DFT results

With r2SCAN+rVV10 with HSE06 band edges, we obtain for a film of rhombohedral Ni<sub>3</sub>S<sub>2</sub>(10-11) on cubic BaSnO<sub>3</sub>(100) (remark: this method failed a lab check: a barrier's change between two metals on one substrate) an n-SBH of -0.142 eV and a p-SBH of 2.73 eV.
Calculations on cubic ZrRu(110) grown on cubic BaS(100), lattice match 2 with r2SCAN+rVV10 (remark: this method failed a lab check: work of separation) yield a work of separation (WoS) of 1.23 J/m^2.